SnSbSF3 in P1 by r²SCAN with independent particles and HSE06's gap, at long wavelengths -> Δn(ω→0) in the IPA 0.182, n(0) (IPA) 2.07
ordered In<sub>0.25</sub>Ga<sub>0.75</sub>Se in R3m, no. 160 by r²SCAN+rVV10 with independent particles and HSE06's gap, at long wavelengths -> Δn(ω→0) in the IPA 0.006, n(0) (IPA) 2.71
Ba2MgMoN4 in P3121 by r²SCAN with independent particles and HSE06's gap, at long wavelengths -> Δn(ω→0) in the IPA 0.038, n(0) (IPA) 2.33
Ba<sub>2</sub>MgMoO<sub>6</sub> in Fm-3m, no. 225 by r²SCAN with independent particles and HSE06's gap, at long wavelengths -> Δn(ω→0) in the IPA 0.000, n(0) (IPA) 2.20
Li<sub>2</sub>TcN<sub>3</sub> in Cmc2<sub>1</sub>, no. 36 by r²SCAN with independent particles and HSE06's gap, at long wavelengths -> Δn(ω→0) in the IPA 0.139, n(0) (IPA) 2.60
Ba<sub>2</sub>GaSbS<sub>5</sub> in Pnma, no. 62 by r²SCAN+rVV10 with independent particles and HSE06's gap, at long wavelengths -> Δn(ω→0) in the IPA 0.081, n(0) (IPA) 2.41
AsSI in Pna2<sub>1</sub>, no. 33 by r²SCAN+rVV10 with independent particles and r²SCAN+rVV10's gap, at long wavelengths -> Δn(ω→0) in the IPA 0.454, n(0) (IPA) 2.88
Ruddlesden–Popper Cs<sub>2</sub>SnI<sub>4</sub> by r²SCAN+rVV10 with independent particles and HSE06's gap, at long wavelengths -> Δn(ω→0) in the IPA 0.463, n(0) (IPA) 2.38